Calculated properties

| Crystal | Symmetry | Theory | Result |
|---|---|---|---|
| tetragonal LaZnSi₂ | No. 141 | DFT (r2SCAN) | Drude plasma frequency 3.39 eV; √⟨v_F²⟩ 5.42 ×10⁵ m/s; resistivity–mean free path product (ρλ) 24.9 ×10⁻¹⁶ Ω m²; minimum plasma energy ħω_p 2.56 eV; largest intraband plasma frequency 3.74 eV; figure of merit ρλ along the optimal transport axis 21.1 ×10⁻¹⁶ Ω m² |
| Ba4Mn3ZrO12 | R-3m | r2SCAN+U shifted to the HSE06 gap | optical absorption edge at 1 μm⁻¹ (direct transitions only) 4.02 eV; computed absorption onset relative to the band gap 0.12 eV; optical absorption edge at 10 μm⁻¹ (direct transitions only) 4.22 eV; direct optical absorption coefficient α at λ = 589 nm 0.00 per μm; limiting efficiency of a 0.5-micrometre-thick solar cell based on the direct absorption spectrum 0.0 % |
| monoclinic HfTi₂Ni₃PdAs₄ | No. 6 | DFT (r2SCAN) | Drude plasma frequency 0.95 eV; √⟨v_F²⟩ 1.87 ×10⁵ m/s; resistivity–mean free path product (ρλ) 111 ×10⁻¹⁶ Ω m²; minimum plasma energy ħω_p 0.64 eV; largest intraband plasma frequency 1.16 eV; figure of merit ρλ along the optimal transport axis 74.9 ×10⁻¹⁶ Ω m² |
| cubic Ba₂Sr₂Au₃ | No. 199 | DFT (r2SCAN) | shortest Ba–Au bond length 3.20 Å; shortest Sr–Au bond length 3.24 Å |
| monoclinic C₁₅H₁₅FN₂OS | No. 9 | r2SCAN+rVV10 | G-modulus 4.7 GPa; elastic modulus 12.5 GPa; Poisson's ratio 0.33; D_calc 1.52 g/cc; K 12.0 GPa; universal elastic anisotropy index 17 |
| CsPrTiS4 | P21/m | r2SCAN+rVV10 | conduction-band effective mass along b 1.0 m₀; electron m* at 11° relative to the c axis 4.0 m₀; conduction-band effective mass 11° off the bc-plane normal 5.7 m₀ |
| monoclinic Ti₃CTe₃ | No. 11 | DFT (r2SCAN) | ρλ product along the least favorable axis 554 ×10⁻¹⁶ Ω m² |
| cubic Ba₃P₂ | No. 206 | r2SCAN+rVV10 shifted to the HSE06 gap | long-wavelength refractive index 2.49; high-frequency dielectric constant ε_∞ 6.22; refractive index at 589 nm 3.11; optical absorption edge at 1 μm⁻¹ (direct transitions only) 2.20 eV; computed absorption onset relative to the band gap 0.56 eV; optical absorption edge at 10 μm⁻¹ (direct transitions only) 2.33 eV |
| tetragonal ScMnAl₅ | No. 123 | DFT (r2SCAN) | real permittivity ε′ at 633 nm -1.1; imaginary part of the dielectric constant at a wavelength of 633 nm 20 |
| orthorhombic Hf₃Mn₄Si₄ | No. 71 | DFT (r2SCAN) | mean atoms-in-molecules (AIM) basin volume for Hf 14.0 Å^3; mean atoms-in-molecules (AIM) basin volume for Mn 12.8 Å^3; mean atoms-in-molecules (AIM) basin volume for Si 18.2 Å^3 |
| CoHfF6 | R-3m | r2SCAN+U | magnitude of the spin contribution to the cobalt magnetic moment in the presence of SOC 2.66 μB |
| tetragonal Zr₄SiAs | No. 124 | DFT (r2SCAN) | As 4p electron count per atom (filled states) 3.6; occupied As 4p band center relative to the Fermi level -4.33 eV |
| monoclinic Sc₃Au₂Al₄ | No. 12 | DFT (r2SCAN) | stiffness matrix element C44 64.1 GPa; stiffness matrix element C55 44.4 GPa; stiffness matrix element C66 63.0 GPa; stiffness matrix element C15 -32.2 GPa; stiffness matrix element C25 -4.6 GPa; stiffness matrix element C35 -31.1 GPa |
| hexagonal Zr₆CoPd₂ | No. 189 | DFT (r2SCAN) | computed energy gap 0.00 eV |
| tetragonal V₇Ni | No. 139 | DFT (r2SCAN) | V-3d N(E_F) per eV per V atom 0.77; Ni-3d N(E_F) per eV per Ni atom 0.45 |
| monoclinic Y₄CNSe₂ | No. 10 | DFT (r2SCAN) | R at λ = 450 nm 27 %; R at λ = 550 nm 28 %; R at λ = 633 nm 26 %; R at λ = 650 nm 25 % |